Calculated properties

PET-OMat-S (machine-learned potential) gives HfTi3Cr3N7 [R3m] a Hill-averaged shear modulus G_H of 147.0 GPa, a Young's modulus E in the Hill approximation of 361.6 GPa, a single-crystal elastic constant C11 of 432.4 GPa, a single-crystal elastic constant C12 of 135.0 GPa, a single-crystal elastic constant C13 of 128.7 GPa and a single-crystal elastic constant C33 of 367.5 GPa.

r²SCAN gives PtSi2 [Fm-3m] an atomic volume of 16 Å3/atom.